{"compound": "Ga5PAs3Sb(11-20) slab", "space_group": "R3m", "system": "6.1 Å slab", "method": "HISS", "remark": "doubtful: it includes the strain energy of another functional's geometry", "γ_surf [J/m²]": 0.7}
{"compound": "D019 Ti3Sn(10-11) slab", "system": "6.9 Å slab", "method": "r²SCAN+SOC", "γ_surf [J/m²]": 2.0}
{"compound": "RbNa2Bi(110) slab", "space_group": "Fm-3m", "system": "8.5 Å slab", "method": "HSE06", "γ_surf [J/m²]": 0.3}
{"compound": "Rb2NaRhCl6", "space_group": "P-3m1", "system": "(10-10) surface, 12.0 Å film", "method": "LDA", "remark": "doubtful: it includes the strain energy of another functional's geometry", "γ_surf [J/m²]": 0.1}
{"compound": "Cs2HgF6", "space_group": "Fm-3m", "system": "(110) surface, 9.6 Å film", "method": "mBEEF", "remark": "doubtful: it includes the strain energy of another functional's geometry", "γ_surf [J/m²]": 0.2}
{"compound": "Sc4ZrPd5(110) slab", "space_group": "P4/mmm", "system": "6.8 Å slab", "method": "PBEsol", "γ_surf [J/m²]": 1.4}
{"compound": "LaRuGe3(100) slab", "space_group": "I4mm", "system": "4.4 Å slab", "method": "r²SCAN+SOC", "remark": "doubtful: it includes the strain energy of another functional's geometry", "γ_surf [J/m²]": 1.2}
{"compound": "AuCu2Zn(100) slab", "space_group": "I-4m2", "system": "9.4 Å slab", "method": "HSE06", "remark": "doubtful: it includes the strain energy of another functional's geometry", "γ_surf [J/m²]": 1.2}
{"compound": "Sr3Pt4Ge2(110) slab", "space_group": "C2/m", "system": "7.9 Å slab", "method": "r2SCAN", "γ_surf [J/m²]": 0.9}
{"compound": "TaVB3", "space_group": "Cmcm", "system": "(001) surface, 9.1 Å film", "method": "r2SCAN", "γ_surf [J/m²]": 3.2}
{"compound": "Y3Ni2Si2(010) slab", "space_group": "Immm", "system": "10.1 Å slab", "method": "HISS", "remark": "doubtful: it includes the strain energy of another functional's geometry", "γ_surf [J/m²]": 1.7}
{"compound": "NiAlNO(101) slab", "space_group": "P4/nmm", "system": "9.4 Å slab", "method": "PET-OMAD-S (machine-learned potential)", "γ_surf [J/m²]": 0.8}
{"compound": "SrCaCu2As2(11-20) slab", "space_group": "P-3m1", "system": "8.3 Å slab", "method": "r2SCAN", "γ_surf [J/m²]": 1.0}
{"compound": "Ba2MoO4(001) slab", "space_group": "I4/mmm", "system": "20.2 Å slab", "method": "HSE06", "remark": "doubtful: it includes the strain energy of another functional's geometry", "γ_surf [J/m²]": 0.4}
{"compound": "Sc2CoAs(110) slab", "space_group": "Amm2", "system": "7.8 Å slab", "method": "HSE06", "remark": "doubtful: it includes the strain energy of another functional's geometry", "γ_surf [J/m²]": 1.2}
{"compound": "HfTa2C2", "space_group": "Immm", "system": "(010) surface, 6.5 Å film", "method": "r2SCAN", "γ_surf [J/m²]": 2.3}